First-principles data

r2SCAN+D3(BJ) gives a (001)-oriented tetragonal ordered In0.75Ga0.25Bi surface (I-42m) (4.9 Å film) (remark: doubtful) a density of states within about 0.2 eV of the Fermi energy of 0.299 states/eV per atom.
r2SCAN meta-GGA predicts that the (001) surface of TaW6 (C2/m) (7.0 Å film) has a density of states within about 0.2 eV of the Fermi energy of 0.692 states/eV per atom.
DFT (PBE) predicts that tetragonal TiRuGe (P4/nmm) has a density of states within about 0.2 eV of the Fermi energy of 0.446 states/eV per atom.
DFT (PBEsol) gives a (100)-oriented monoclinic ordered Hf0.5Ti0.5Ge0.5Si1.5 surface (C2) (4.3 Å film) a mean nearest-neighbor separation of 2.472 Å, an extent of the slab's atomic coordinates along the surface normal of 2.539 Å and a shortest interatomic distance of 2.403 Å.